Calculated properties

formula  symmetry  functional  result
AgY5Zn4  No. 123  r2SCAN  states at the Fermi level per eV per atom of its element (Y 4d) 1.29; states at the Fermi level per eV per atom of its element (Ag 4d) 0.049; states at the Fermi level per eV per atom of its element (Zn 3d) 0.022
CoFeNbZn  No. 216  r2SCAN  log moment slope with log volume 1.84; hydrostatic bulk modulus 156 GPa